Calculated properties

Crystal, Case, Theory, Remark, Calculated reaction energy of the conversion reaction [eV]
bare alpha-Al2O3(0001), "reaction Al* + In(CH3)3(g) → [1 In in Al's place]* + Al(CH3)3(g) at a top Al atom (originally bonded to 3 O), simulation cell with a 1.37 nm² cross-section parallel to the surface", r2SCAN+rVV10, not checked against measurements, 3.12
bare anatase TiO2(101), "reaction Ti* + 2 Zn(CH3)2(g) → [2 Zn in Ti's place]* + Ti(CH3)4(g) at a top Ti atom (originally bonded to 5 O), simulation cell with a 1.55 nm² cross-section parallel to the surface", RPBE//r2SCAN+rVV10, not checked against measurements, 4.57